C9H7P3 in P-1
functional: rVV10
hole effective mass mh* harmonically averaged over directions: 1.834 m_0

cubic ordered Cd0.75Zn0.25 in Fm-3m, no. 225
functional: rMGGAC
average DOS within approximately ±0.2 eV of the Fermi level: 0.340 states/eV per atom
average vF: 15.01 10⁵ m/s

orthorhombic In2SnGeGa2Se6 in Amm2, no. 38
functional: CHGNet 0.3.0 (machine-learned potential)
cell volume per atom: 25 Å3/atom

C7H8S in P21
functional: rVV10
cell volume per atom: 10 Å3/atom